r2SCAN+rVV10 gives the reaction O-Hf(C5H5)(NMe2)2* → O-HfH(C5H5)(NMe2)* + MeN=CH2 (β-hydride elimination; following O-H* + HfCp(NMe2)3 → O-Hf(C5H5)(NMe2)2* + HNMe2; the grafted Hf is bonded to one O of the surface) on α-cristobalite SiO2(101) surface with a single-silanol density of 4.9 nm⁻² (1.63 nm² cell) (remark: not checked against measurements) a ΔE to the non-interacting products (reaction energy) of 2.43 eV, an energy change of reaction to the separated products at the most favorable site identified of 2.38 eV, a ΔE(ads. products), pre-desorption reaction energy of 1.73 eV and a desorption energy E_des (gaseous product) of 0.69 eV.
rev-vdW-DF2 gives Ir(CH2CHCH2)(CH2CCH2)* decomposition to Ir(CH2CHCH2)* + CH2CCH2* on an Si-terminated IrSi(011) slab with axes labelled so that b < a < c (remark: this method puts whole depositions too far uphill) an energy of reaction with all species adsorbed separately of 0.31 eV.
optB88-vdW//rev-vdW-DF2 gives the reaction ZnF2* → ZnF* + F* on Ru(0001) (remark: this method puts whole depositions too far uphill) an energy of reaction with all species adsorbed separately of 0.00 eV.
r2SCAN+rVV10//rev-vdW-DF2 predicts that the step in which adsorbed CHCHCH and adsorbed O react to give adsorbed CHCHC and adsorbed OH on Rh(211) (remark: not checked against measurements; the slab's lower magnetic state isn't used) has an energy of reaction with all species adsorbed separately of -0.72 eV.
RPBE//rev-vdW-DF2 predicts that O* + H2* → H* + OH* on Mo(111) (remark: not checked against measurements) has an energy of reaction with all species adsorbed separately of -0.50 eV.
optB88-vdW//r2SCAN+rVV10 predicts that the reaction [C6H5S]* + Ru(EtCp)2 → EtCp* + [C6H5S]Ru(EtCp) (Ru(EtCp)2 = bis(ethylcyclopentadienyl)ruthenium) at a full inhibitor layer of benzenethiol (bound by PhSH → C6H5S* + ½ H2; 2.8 per nm²) on bare TiN(100) (1.78 nm² cell) (remark: not checked against measurements) has a reaction energy including product desorption, relative to the separated reactants of 2.57 eV.
rev-vdW-DF2//r2SCAN+rVV10 predicts that the reaction H* + H* → H2(g) (recombinative desorption) at neighbouring atoms of two dimers in one row (Si-H and Si-H) on H-covered Si(001)-2×1, with one Ge atom in the nearest like top site that isn't bonded to the site (2.36 nm² cell) (remark: not checked against measurements) has a ΔE to the non-interacting products (reaction energy) of 2.24 eV, a ΔE(ads. products), pre-desorption reaction energy of 2.16 eV and a desorption energy E_des (gaseous product) of 0.08 eV.
HSE06-D3(BJ)//r2SCAN+rVV10 gives the reaction N-H* + SiH2Cl2 → N-SiHCl2* + H2 (first ligand exchange) on β-Si3N4(0001) surface with 6.0 NH2/nm² and 6.0 NH/nm² (1.50 nm² cell) (remark: not checked against measurements; other bonds change too) an energy of reaction ΔE_r (reactants and products both separated) of -1.09 eV, a pre-desorption reaction energy E_rxn (vs. separated reactants) of -1.17 eV and a desorption energy of the gaseous byproduct of 0.08 eV.